{"formula": "Na2LiInBr2Cl4", "sg": "P1", "xc": "DFT (PBEsol)", "lowest zone-center optical phonon frequency (negative if imaginary) [1/cm]": 50.79, "⟨ε_∞⟩": 2.902, "direction-averaged n(0)": 1.703}
{"formula": "ordered RuAl0.75In2.25", "sg": "#1", "case": "under biaxial strain of +2.4% in the (001) plane, other dimensions fixed", "xc": "DFT (PBEsol)", "lowest zone-center optical phonon frequency (negative if imaginary) [1/cm]": 48.26}